tetragonal TiNbIr2 (P4/mmm)
functional: r2SCAN
elastic stiffness C11: 457 GPa
elastic stiffness C12: 119 GPa
elastic stiffness C13: 193 GPa
elastic stiffness C33: 423 GPa
elastic stiffness C44: 114 GPa
elastic stiffness C66: 76.2 GPa

orthorhombic LaPtZn2Al (Imm2)
functional: r2SCAN
elastic stiffness C11: 121 GPa
elastic stiffness C12: 65.8 GPa
elastic stiffness C13: 92.1 GPa
elastic stiffness C22: 130 GPa
elastic stiffness C23: 76.0 GPa
elastic stiffness C33: 125 GPa

Ti5GaAs2 (I4/mcm)
functional: r2SCAN
magnitude of the As quadrupole coupling constant: 63.2 MHz
highest ν_NQR(As): 35.7 MHz

orthorhombic Y2CuGe3 (Pmm2)
functional: r2SCAN
average Bader charge of Y: 1.66 e
average Bader charge of Cu: -0.62 e
average Bader charge of Ge: -0.90 e

tetragonal Li4OCl2 (I4/mmm)
functional: r2SCAN
average Bader charge of Li: 0.90 e
average Bader charge of O: -1.73 e
average Bader charge of Cl: -0.93 e

tetragonal Y3CuGa12 (P4/mmm)
functional: r2SCAN
absorption cross section per particle volume (C_abs/V) for a small sphere immersed in water, 400 to 700 nm: 8.9 μm²/μm³
absorption cross section per particle volume (C_abs/V) for a small sphere immersed in water, 700 to 1350 nm: 2.7 μm²/μm³

orthorhombic Mg2InSn3 (Cmmm)
functional: r2SCAN
elastic stiffness C44: 0.5 GPa
elastic stiffness C55: 23.2 GPa
elastic stiffness C66: -0.4 GPa

tetragonal ScCoSn (P4/nmm), 119Sn Mössbauer spectrum
functional: r2SCAN
Sn isomer shift relative to CaSnO3 or SnO2: 1.68 mm/s
tin quadrupole splitting Δ: 0.07 mm/s
tin electric field gradient (V_zz): -0.77 ×10²¹ V/m²
η of the EFG at Sn: 0.56

tetragonal Sc2PtGa8 (P4/mmm)
functional: r2SCAN
3d orbital population per Sc atom (occupied states): 2.1
E_F-referenced center of mass of the occupied Sc 3d partial DOS: -2.45 eV
5d orbital population per Pt atom (occupied states): 8.9
E_F-referenced center of mass of the occupied Pt 5d partial DOS: -4.80 eV
4s orbital population per Ga atom (occupied states): 1.1
E_F-referenced center of mass of the occupied Ga 4s partial DOS: -6.74 eV

Na2AgBr3 (Immm)
functional: r2SCAN+rVV10
energy above the ground-state hull: 10 meV/atom
cohesion energy: 2.98 eV/atom
ρ: 4.38 g/cm3

C6H10O (P212121)
functional: r2SCAN+rVV10
electron effective mass: 8.10 mₑ

monoclinic Rb2NpSe3 (C2/m)
functional: r2SCAN+rVV10
spacing between the uppermost valence band and the next one of like spin: 0.07 eV

monoclinic Y2O2(O2) (C2/m)
functional: r2SCAN
hole eff. mass (b direction): 1.5 mₑ
hole eff. mass (3° from a): 1.7 mₑ
hole effective mass at 3° from the normal to the ab plane: 7.3 mₑ

Ta3VW2 (P4/mmm)
functional: r2SCAN
ρ: 16 g/cm3

orthorhombic FeRh6Ir5 (Immm)
functional: r2SCAN
magnetic moment per atom: 0.00 Bohr magnetons per atom

trigonal Rh2PtIn3 (P-3m1)
functional: r2SCAN
absorptive part of the interband relative permittivity at 0.5 eV: 51
absorptive part of the interband relative permittivity at 0.75 eV: 20
absorptive part of the interband relative permittivity at 1 eV: 14
absorptive part of the interband relative permittivity at 1.25 eV: 12
absorptive part of the interband relative permittivity at 1.5 eV: 11
absorptive part of the interband relative permittivity at 2 eV: 11

tetragonal LaScCu2As4 (P4mm)
functional: r2SCAN
absorptive part of the interband relative permittivity at 0.5 eV: 40
absorptive part of the interband relative permittivity at 0.75 eV: 19
absorptive part of the interband relative permittivity at 1 eV: 14
absorptive part of the interband relative permittivity at 1.25 eV: 14
absorptive part of the interband relative permittivity at 1.5 eV: 15
absorptive part of the interband relative permittivity at 2 eV: 14

orthorhombic La3PtGa3 (Imm2)
functional: r2SCAN
4s orbital population per Ga atom (occupied states): 1.1
E_F-referenced center of mass of the occupied Ga 4s partial DOS: -6.19 eV
4p orbital population per Ga atom (occupied states): 2.2
E_F-referenced center of mass of the occupied Ga 4p partial DOS: -1.81 eV

hexagonal Sc6RhIn2 (P-62m)
functional: r2SCAN
atomic volume: 22.6 Å^3/atom

tetragonal KTlCl4 (I41/a)
functional: GW (G₀W₀@r2SCAN)
calculated minimum direct band gap: 5.00 eV
quasiparticle weight at the valence band maximum: 0.77
Z(CBM): 0.82
calculated fundamental gap including spin–orbit effects: 5.00 eV
calculated SOC-corrected minimum direct gap: 5.00 eV

Li2PbGeSe4 (Cm)
functional: r2SCAN shifted to the HSE06 gap
calculated blueshift of the absorption onset from the bandgap: 0.34 eV
photon energy at which the direct absorption coefficient reaches 10 μm⁻¹: 2.89 eV
direct optical absorption coefficient α at λ = 589 nm: 0.00 per μm
limiting efficiency of a 0.5-micrometre-thick solar cell based on the direct absorption spectrum: 7.6 %

MgPdF6 (P-31c)
functional: r2SCAN+SOC
valence-band spin-splitting energy: 0.00 meV
valence-band linear Rashba/Dresselhaus spin-splitting coefficient: 0.00 eV Å
conduction-band spin splitting Δ_c: 0.00 meV
spin-splitting parameter α of the conduction band: 0.00 eV Å

rhombohedral Sc2MnAl3 (R-3m)
functional: r2SCAN
largest sphere-integrated spin magnetic moment: 3.41 μ_B

Nb2CrIr9 (P4/mmm)
functional: r2SCAN
density of states at the Fermi level with spin-orbit coupling: 0.56 per eV per atom
cohesive energy per atom with spin-orbit coupling (SOC): 6.65 eV/atom